Q: What does HSE06 on r²SCAN geometries give for an H atom (neighbours Ga at 1.65 Å (which has 4 O), In at 2.09 Å (5 O); nearest O at 2.52 and 2.52 Å) at an O vacancy holding one H (charge -1; as H on metal; the missing O was bonded to 3 In and 1 Ga; nearest metals Ga at 2.0 Å, Ga at 2.2 Å, In at 2.3 Å, In at 2.3 Å and In at 2.9 Å) in amorphous InGaZnO4 (remark: such values missed their lab check, which had only other elements; a learned potential made the glass; metals trap two of the electrons, and in HSE06 such forms are almost never as stable as charge +1; includes a lasting rearrangement of the glass)?
A: The ²H quadrupole coupling C_Q (eQV_zz/h) is 0.074 MHz and the EFG asymmetry parameter η is 0.09.